DFT results

Q: What does harmonic transition-state theory on r²SCAN+rVV10//rev-vdW-DF2 give for the elementary step Si$_2$Cl$_6$_ad → 2 SiCl$_3$_ad on Si-terminated NbSi$_2$(10$\bar{1}$2) (remark: the same calculation in rev-vdW-DF2 missed its lab check on barriers; the path may rise further; only an estimate, as no saddle converged)?
A: The log10 of the forward rate constant in s⁻¹ at 200 °C is 8.7, the log10 of the forward rate constant in s⁻¹ at 300 °C is 9.3, the log10 of the forward rate constant in s⁻¹ at 400 °C is 9.7, the log₁₀(k_−1/s⁻¹), reverse step, per site with θ = 1 for each reacting adsorbate, T = 300 °C is -1.0 and the log10 of the reactive sticking coefficient at 300 °C is -3.4.

Q: What does harmonic transition-state theory on r²SCAN+rVV10//rev-vdW-DF2 give for the reaction Mo((CH3)3CN)2(N(CH3)2)* → Mo((CH3)3CN)2* + N(CH3)2* on Si-terminated Mo3Si(110) (remark: the same calculation in rev-vdW-DF2 missed its lab check on barriers)?
A: The log10 of the forward rate constant in s⁻¹ at 200 °C is 7.6, the log10 of the forward rate constant in s⁻¹ at 300 °C is 8.5, the log10 of the forward rate constant in s⁻¹ at 400 °C is 9.1 and the log₁₀(k_−1/s⁻¹), reverse step, per site with θ = 1 for each reacting adsorbate, T = 300 °C is 3.6.

Task: estimate the harmonic transition-state theory on r²SCAN+rVV10//rev-vdW-DF2 result for the dissociation of cyclo[C(CH$_2$CH$_3$)(SiI)CHCHCHCH]* into cyclo[C(CH$_2$CH$_3$)(Si)CHCHCHCH]* and I* on the Si-terminated IrSi(011) surface (axes b < a < c) (remark: the same calculation in rev-vdW-DF2 missed its lab check on barriers; the saddle has no imaginary mode on a rigid slab).
Answer: log10 of the forward rate constant in s⁻¹ at 200 °C 10.2, log10 of the forward rate constant in s⁻¹ at 300 °C 10.5, log10 of the forward rate constant in s⁻¹ at 400 °C 10.8 and log₁₀(k_−1/s⁻¹), reverse step, per site with θ = 1 for each reacting adsorbate, T = 300 °C 11.9

Q: What does harmonic transition-state theory on r²SCAN+rVV10//rev-vdW-DF2 give for the reaction HN(CH3)2* → N(CH3)2* + H* on Si-terminated tetragonal MoSi2(112) precovered with 14.5 Si per nm² (1.24 nm² cell) (remark: the same calculation in rev-vdW-DF2 missed its lab check on clean surfaces' barriers; the surface itself rearranges; the layer rearranges into a higher form than its reference, and a lower one may exist; the layer is metastable)?
A: The log10 of the forward rate constant in s⁻¹ at 200 °C is 7.0, the log10 of the forward rate constant in s⁻¹ at 300 °C is 8.1 and the log10 of the forward rate constant in s⁻¹ at 400 °C is 8.8.

Task: estimate the harmonic transition-state theory on RPBE//rev-vdW-DF2 result for the reaction CHCHCHCHCH* → CHCHCCHCH* + H* on Si-terminated NiSi2(111).
Answer: log10 of the forward rate constant in s⁻¹ at 200 °C 2.7, log10 of the forward rate constant in s⁻¹ at 300 °C 4.5, log10 of the forward rate constant in s⁻¹ at 400 °C 5.8 and log₁₀(k_−1/s⁻¹), reverse step, per site with θ = 1 for each reacting adsorbate, T = 300 °C 3.1

Task: estimate the harmonic transition-state theory on RPBE//rev-vdW-DF2 result for the elementary step *Ni(tmeda)Cl$_2$ + *Al(CH$_3$)$_2$Cl → *Ni(tmeda)Cl + *Al(CH$_3$)$_2$Cl$_2$ on NiAl(110) (Al/Ni-terminated) (tmeda: tetramethylethylenediamine) (remark: the path may rise further; only an estimate, as no saddle converged; further bonds break past the saddle).
Answer: log10 of the site-normalized forward rate constant in s⁻¹ at unit coverages, 200 °C 2.0, log10 of the site-normalized forward rate constant in s⁻¹ at unit coverages, 300 °C 3.6, log10 of the site-normalized forward rate constant in s⁻¹ at unit coverages, 400 °C 4.7 and log₁₀(k_−1/s⁻¹), reverse step, per site with θ = 1 for each reacting adsorbate, T = 300 °C -3.3

Task: estimate the harmonic transition-state theory on r²SCAN+rVV10//rev-vdW-DF2 result for the reaction Ir(cyclo[CCH2CH2CHCHCH2CH2CH])* → Ir* + cyclo[CCH2CH2CHCHCH2CH2CH]* on Ir(111) precovered with 3.9 O per nm² (periodic surface cell of 1.03 square nanometres) (remark: the same calculation in rev-vdW-DF2 missed its lab check on clean surfaces' barriers; the saddle has no imaginary mode on a rigid slab; the layer rearranges into a higher form than its reference, and a lower one may exist; the barrier may be too low, as DFT didn't follow the whole path; DFT didn't follow the whole path).
Answer: log10 of the forward rate constant in s⁻¹ at 200 °C -9.1, log10 of the forward rate constant in s⁻¹ at 300 °C -5.2, log10 of the forward rate constant in s⁻¹ at 400 °C -2.5 and log₁₀(k_−1/s⁻¹), reverse step, per site with θ = 1 for each reacting adsorbate, T = 300 °C 1.9

Q: What does harmonic transition-state theory on r²SCAN+rVV10//rev-vdW-DF2 give for the reaction Ta((CH3)3CNH2)(NH)* → Ta(NH)* + (CH3)3CNH2* on N-terminated ε-TaN(10-11) (remark: the same calculation in rev-vdW-DF2 missed its lab check on barriers; the barrier may be far too high, as the path may not begin at the reactant's lowest pose)?
A: The log10 of the forward rate constant in s⁻¹ at 200 °C is -2.3, the log10 of the forward rate constant in s⁻¹ at 300 °C is 0.5, the log10 of the forward rate constant in s⁻¹ at 400 °C is 2.5 and the log₁₀(k_−1/s⁻¹), reverse step, per site with θ = 1 for each reacting adsorbate, T = 300 °C is -0.8.

Q: What does harmonic transition-state theory on RPBE//rev-vdW-DF2 give for the dissociation of adsorbed MoO(NH$_2$)Cl into adsorbed MoO(NH$_2$) and Cl on Mo/N-terminated β-Mo$_2$N(001)?
A: The log10 of the forward rate constant in s⁻¹ at 200 °C is 12.3, the log10 of the forward rate constant in s⁻¹ at 300 °C is 12.3, the log10 of the forward rate constant in s⁻¹ at 400 °C is 12.4 and the log₁₀(k_−1/s⁻¹), reverse step, per site with θ = 1 for each reacting adsorbate, T = 300 °C is 10.3.

Q: What does harmonic transition-state theory on optB88-vdW//rev-vdW-DF2 give for splitting of SiCl$_2$CH$_3$* into co-products CH$_3$* and SiCl$_2$* on the (0001) face of ruthenium (remark: the same calculation in rev-vdW-DF2 missed its lab check on barriers)?
A: The log10 of the forward rate constant in s⁻¹ at 200 °C is 4.4, the log10 of the forward rate constant in s⁻¹ at 300 °C is 5.8, the log10 of the forward rate constant in s⁻¹ at 400 °C is 6.7 and the log₁₀(k_−1/s⁻¹), reverse step, per site with θ = 1 for each reacting adsorbate, T = 300 °C is 5.9.

Q: What does harmonic transition-state theory on rev-vdW-DF2 give for CH$_3$N(CH$_3$)CH$_2$C(CH$_2$)O* dissociation to CH$_3$N(CH$_3$)CHC(CH$_2$)O* + H* on Ni-terminated δ-Ni$_2$Si(100) (cell axes ordered b < a < c) (remark: this method missed its lab check on barriers)?
A: The log10 of the forward rate constant in s⁻¹ at 200 °C is 4.2, the log10 of the forward rate constant in s⁻¹ at 300 °C is 6.1, the log10 of the forward rate constant in s⁻¹ at 400 °C is 7.4 and the log₁₀(k_−1/s⁻¹), reverse step, per site with θ = 1 for each reacting adsorbate, T = 300 °C is 7.8.

Q: What does harmonic transition-state theory on RPBE//rev-vdW-DF2 give for CHCCH* → CHC* + CH* on Ni/Si-terminated NiSi(111) (remark: the barrier may be too low, as DFT didn't follow the whole path)?
A: The log10 of the forward rate constant in s⁻¹ at 200 °C is -7.8, the log10 of the forward rate constant in s⁻¹ at 300 °C is -4.1, the log10 of the forward rate constant in s⁻¹ at 400 °C is -1.5 and the log₁₀(k_−1/s⁻¹), reverse step, per site with θ = 1 for each reacting adsorbate, T = 300 °C is 1.1.

Task: estimate the harmonic transition-state theory on r²SCAN+rVV10//rev-vdW-DF2 result for the reaction Ti(N(CH3)2)4* → Ti(CH3NCH2)(N(CH3)2)3* + H* on Si-terminated C49-TiSi2(021) (axes a < c < b) (remark: the same calculation in rev-vdW-DF2 missed its lab check on barriers).
Answer: log10 of the forward rate constant in s⁻¹ at 200 °C 3.0, log10 of the forward rate constant in s⁻¹ at 300 °C 4.8, log10 of the forward rate constant in s⁻¹ at 400 °C 6.1, log₁₀(k_−1/s⁻¹), reverse step, per site with θ = 1 for each reacting adsorbate, T = 300 °C -3.4 and log10 of the reactive sticking coefficient at 300 °C -1.8

Task: estimate the harmonic transition-state theory on RPBE//rev-vdW-DF2 result for CH$_2$CNCH$_2$(ads) → CH$_2$NC(ads) + CH$_2$(ads) on CoSi$_2$(111) with Si termination.
Answer: log10 of the forward rate constant in s⁻¹ at 200 °C 6.9, log10 of the forward rate constant in s⁻¹ at 300 °C 8.0, log10 of the forward rate constant in s⁻¹ at 400 °C 8.8 and log₁₀(k_−1/s⁻¹), reverse step, per site with θ = 1 for each reacting adsorbate, T = 300 °C 6.9

Q: What does harmonic transition-state theory on optB88-vdW//rev-vdW-DF2 give for the reaction Mo(N(CH3)2)* → Mo* + N(CH3)2* on Mo(111) (remark: the same calculation in rev-vdW-DF2 missed its lab check on barriers)?
A: The log10 of the forward rate constant in s⁻¹ at 200 °C is 2.0, the log10 of the forward rate constant in s⁻¹ at 300 °C is 3.9, the log10 of the forward rate constant in s⁻¹ at 400 °C is 5.2 and the log₁₀(k_−1/s⁻¹), reverse step, per site with θ = 1 for each reacting adsorbate, T = 300 °C is 5.6.

Q: What does harmonic transition-state theory on rev-vdW-DF2 give for the reaction CH3N(CH2)CH3* + O* → CH3N(CH)CH3* + OH* on W(110) (remark: this method missed its lab check on barriers)?
A: The log10 of the site-normalized forward rate constant in s⁻¹ at unit coverages, 200 °C is -0.2, the log10 of the site-normalized forward rate constant in s⁻¹ at unit coverages, 300 °C is 2.1, the log10 of the site-normalized forward rate constant in s⁻¹ at unit coverages, 400 °C is 3.8 and the log₁₀(k_−1/s⁻¹), reverse step, per site with θ = 1 for each reacting adsorbate, T = 300 °C is 8.8.

Task: estimate the harmonic transition-state theory on rev-vdW-DF2 result for splitting of Al(CH$_3$)$_3$F* into co-products Al(CH$_3$)$_2$F* and CH$_3$* on the (111) face of rhodium (remark: this method missed its lab check on barriers; a bond is so stretched that an adsorbate may be little more than its pieces; a pose with a barely broken bond is lower; the path may not begin at the reactant's pose; DFT didn't follow the whole path).
Answer: log10 of the forward rate constant in s⁻¹ at 200 °C 10.3, log10 of the forward rate constant in s⁻¹ at 300 °C 10.4 and log10 of the forward rate constant in s⁻¹ at 400 °C 10.6

Q: What does harmonic transition-state theory on RPBE//rev-vdW-DF2 give for PH* dissociation to H* and P* on the Al/Co-terminated CoAl(110) surface (remark: the saddle is mainly another motion than the bond's breaking)?
A: The log10 of the forward rate constant in s⁻¹ at 200 °C is 9.2, the log10 of the forward rate constant in s⁻¹ at 300 °C is 9.9, the log10 of the forward rate constant in s⁻¹ at 400 °C is 10.4 and the log₁₀(k_−1/s⁻¹), reverse step, per site with θ = 1 for each reacting adsorbate, T = 300 °C is 3.8.

Task: estimate the harmonic transition-state theory on optB88-vdW//rev-vdW-DF2 result for the surface reaction CH$_2$NH_ads → CH$_2$_ads + NH_ads at the Al-terminated (001) surface of θ-CuAl$_2$ (remark: the same calculation in rev-vdW-DF2 missed its lab check on barriers).
Answer: log10 of the forward rate constant in s⁻¹ at 200 °C 0.3, log10 of the forward rate constant in s⁻¹ at 300 °C 2.7, log10 of the forward rate constant in s⁻¹ at 400 °C 4.4, log₁₀(k_−1/s⁻¹), reverse step, per site with θ = 1 for each reacting adsorbate, T = 300 °C -7.3 and log10 of the reactive sticking coefficient at 300 °C 0.0

Task: estimate the harmonic transition-state theory on optB88-vdW//rev-vdW-DF2 result for the conversion of CH* + O* to OH* + C* on the Cu(111) slab (remark: the same calculation in rev-vdW-DF2 missed its lab check on barriers).
Answer: log10 of the site-normalized forward rate constant in s⁻¹ at unit coverages, 200 °C -4.2, log10 of the site-normalized forward rate constant in s⁻¹ at unit coverages, 300 °C -1.2, log10 of the site-normalized forward rate constant in s⁻¹ at unit coverages, 400 °C 1.0 and log₁₀(k_−1/s⁻¹), reverse step, per site with θ = 1 for each reacting adsorbate, T = 300 °C 5.0

Q: What does harmonic transition-state theory on RPBE//rev-vdW-DF2 give for the CH$_3$CCH$_2$* → CH$_3$CCH* + H* step on the Al-terminated γ-TiAl(110) slab?
A: The log10 of the forward rate constant in s⁻¹ at 200 °C is 10.9, the log10 of the forward rate constant in s⁻¹ at 300 °C is 11.3, the log10 of the forward rate constant in s⁻¹ at 400 °C is 11.6 and the log₁₀(k_−1/s⁻¹), reverse step, per site with θ = 1 for each reacting adsorbate, T = 300 °C is 4.3.

Q: What does harmonic transition-state theory on optB88-vdW//rev-vdW-DF2 give for CH$_2$N(ads) → CH$_2$(ads) + N(ads) on the Ni(111) surface (remark: the same calculation in rev-vdW-DF2 missed its lab check on barriers)?
A: The log10 of the forward rate constant in s⁻¹ at 200 °C is -2.1, the log10 of the forward rate constant in s⁻¹ at 300 °C is 0.5, the log10 of the forward rate constant in s⁻¹ at 400 °C is 2.4 and the log₁₀(k_−1/s⁻¹), reverse step, per site with θ = 1 for each reacting adsorbate, T = 300 °C is 3.1.

Q: What does harmonic transition-state theory on optB88-vdW//rev-vdW-DF2 give for the reaction ScI3* + H* → ScI2* + HI* on Sc/Si-terminated ScSi(010) (axes c < a < b) (remark: the same calculation in rev-vdW-DF2 missed its lab check on barriers; close to its periodic image, so may depend on the cell's size; no saddle, and the path may rise further)?
A: The log10 of the site-normalized forward rate constant in s⁻¹ at unit coverages, 200 °C is -17.3, the log10 of the site-normalized forward rate constant in s⁻¹ at unit coverages, 300 °C is -11.8, the log10 of the site-normalized forward rate constant in s⁻¹ at unit coverages, 400 °C is -7.8 and the log₁₀(k_−1/s⁻¹), reverse step, per site with θ = 1 for each reacting adsorbate, T = 300 °C is 13.1.

Task: estimate the harmonic transition-state theory on optB88-vdW//rev-vdW-DF2 result for CHNH$_2$* → NH$_2$* + CH* on Hf/N-terminated HfN(100) (remark: the same calculation in rev-vdW-DF2 missed its lab check on barriers; the program warned about an electronic state).
Answer: log10 of the forward rate constant in s⁻¹ at 200 °C 3.4, log10 of the forward rate constant in s⁻¹ at 300 °C 5.1, log10 of the forward rate constant in s⁻¹ at 400 °C 6.3 and log₁₀(k_−1/s⁻¹), reverse step, per site with θ = 1 for each reacting adsorbate, T = 300 °C -0.7